Simulation summary

formula  symmetry  theory  shear modulus G [GPa]  Young's modulus of elasticity [GPa]  Poisson's ratio  crystal density [g/cm^3]  bulk modulus under hydrostatic loading [GPa]  A^U  observed
monoclinic ZnFe₂Se₄O₁₂  Pc, #7  r2SCAN+U  26.7  68.5  0.28  4.26  52.8  0.25  -
tetragonal Ni₄Ca₂GeP₃  P4̄m2, #115  r²SCAN  58.4  151  0.30  5.45  123  0.22  -
monoclinic GeIrS₄  C2/m, #12  r2SCAN+rVV10  20.7  55.1  0.33  5.75  42.3  16  -
rhombohedral Co₃Fe₂  R3̄m, #166  r²SCAN  117  294  0.25  8.47  199  0.54  -
CH2HgN5  P21/c  r2SCAN+rVV10  9.5  25.7  0.36  4.47  23.9  5.6  -
cotunnite-type calcium dihydride  -  r²SCAN  35.4  85.6  0.21  1.98  48.7  0.06  density 1.9 g/cm³ (298 K)
Y3Mg3Ag2  P-62m  r²SCAN  11.8  32.9  0.40  4.52  53.3  0.14  -
orthorhombic RhTi₃C  Cmcm, #63  r²SCAN  61.8  167  0.35  6.23  185  1.0  -
tetragonal AlMoV₂  P4₂/mmc, #131  r²SCAN  66.7  179  0.34  6.57  193  0.76  -
tetragonal Sr₅GeSi₂  I4/mcm, #140  r²SCAN  23.5  57.0  0.22  3.62  33.3  0.26  -
hexagonal ZnMg₂LaP₃  P6₃/mmc, #194  r²SCAN  39.3  98.8  0.26  3.61  67.9  0.38  -
tetragonal Ru₄NbSc₃  I4/mmm, #139  r²SCAN  84.7  219  0.30  8.16  179  0.38  -
monoclinic Sc₆CP₂Se₃  C2/m, #12  r²SCAN  69.2  168  0.21  4.33  98.1  0.18  -
Pd4GaAl3  R-3m  r²SCAN  52.0  142  0.36  8.39  170  1.9  -
tetragonal ScMg₄S₅  I4/mmm, #139  r²SCAN  55.3  136  0.23  2.84  83.8  0.13  -
monoclinic palladium(II) diphosphate  C2/c, #15  r²SCAN  30.1  77.6  0.29  4.61  51.5  9.0  -
Rh3Zn2Sb  P-3m1  r²SCAN  48.7  134  0.38  10.7  187  2.7  -
hexagonal AlGaZn₄Pd₂  P6̄m2, #187  r²SCAN  47.1  125  0.33  7.72  118  0.35  -
rhombohedral Ni₇Mg₂Ca₃  R3̄m, #166  r²SCAN  38.4  100  0.31  5.12  87.9  0.45  -
orthorhombic AlRh₂Y₆  Immm, #71  r²SCAN  30.2  78.5  0.30  5.50  65.2  0.09  -
orthorhombic ReTb₃B₇  Cmcm, #63  r²SCAN  142  336  0.18  9.30  175  0.08  -
ZrNb4Mo5  P4/mmm  r²SCAN  60.4  165  0.37  9.20  205  1.1  -
tetragonal AlMg₂Y  P4/mmm, #123  r²SCAN  31.3  78.5  0.25  2.98  53.1  4.4  -
La2RuPt3Ga4  P-4m2  r²SCAN  37.3  102  0.37  10.7  131  0.02  -